Compound, Case, Functional, Result
gaseous Pt(O2CH), name: (formato)platinum, ωB97M-V//ωB97X-D3(BJ), Pt 6s character of the excess-electron orbital in the rearranged anion 49 %; Pt 5d character of the excess-electron orbital in the rearranged anion 44 %; O 2p character of the excess-electron orbital in the rearranged anion 4 %; r.m.s. radius of the captured electron's orbital in the anion after structural rearrangement 1.6 Å
gaseous Pt(MeCp), name: (methylcyclopentadienyl)platinum, ωB97M-V//ωB97X-D3(BJ), Pt 6s character of the excess-electron orbital in the rearranged anion 48 %; Pt 5d character of the excess-electron orbital in the rearranged anion 39 %; C 2p character of the excess-electron orbital in the rearranged anion 12 %; r.m.s. radius of the captured electron's orbital in the anion after structural rearrangement 1.8 Å